First-principles data

cubic antiperovskite Ca3PN by r²SCAN+rVV10 → magnetization M 0.00 μB per atom
monoclinic Sr2VO(PO4)2 [Cc, #9] by r²SCAN+U (remark: the magnetic order is undecided) → magnetization M 0.07 μB per atom
tetragonal Ba3Sn2O7 [I4/mmm, #139] by r²SCAN → magnetization M 0.00 μB per atom
orthorhombic Ti4Mn3Pt [Pmmm, #47] by r²SCAN → magnetization M 0.11 μB per atom
rhombohedral V3W3Si2 [R32, #155] by r²SCAN+rVV10 → magnetization M 0.00 μB per atom
rhombohedral Na2MnSn3O8 [R3m, #160] by HSE → magnetization M 0.00 μB per atom
K2Mg3S4 [P2/c] by r²SCAN+rVV10 → magnetization M 0.00 μB per atom
tetragonal AgMg2AlS4 [I-42m, #121] by r²SCAN → magnetization M 0.00 μB per atom